orthorhombic Ti3MoIr2 (#65), ε_biax = +0.5% in the (001) plane / HSE06 / wavenumber of the lowest-lying optical phonon at the Brillouin zone centre (negative if imaginary) 116.5 cm⁻¹
monoclinic Sr2Mg2Pd2Sn3Ge (#5) / HISS / density of states N(E) averaged over approximately E_F ± 0.4 eV 0.318 states/eV per atom / alloy formation enthalpy from the I-4m2 parent compounds SrMgPdGe2 and SrMgPdSn2 -1.876 meV atom⁻¹
tetragonal Ba6InGaO10 (#121) / PBEsol (remark: doubtful: the cell and its end members may not have kept one structure) / alloy formation enthalpy from the I4/mcm parent compounds Ba3GaO5 and Ba3InO5 7.598 meV atom⁻¹
NbMo2AlC2 (P63/mmc) / PBEsol / intrinsic resistivity at 300 K 36.5 μΩ cm
orthorhombic NbW2C (#63) / HSE06 / computed E_gap 0.00 eV
orthorhombic La2NiSb (#38) / OFR2 / density of states N(E) averaged over approximately E_F ± 0.2 eV 0.944 states/eV per atom / average Fermi velocity 2.096 10⁵ m/s
orthorhombic Ca2CuNi2 (#71) / AM05 / density of states N(E) averaged over approximately E_F ± 0.2 eV 0.495 states/eV per atom
monoclinic Y4BNS2 (#10) / PBEsol / volume per atom 18.4 Å³ per atom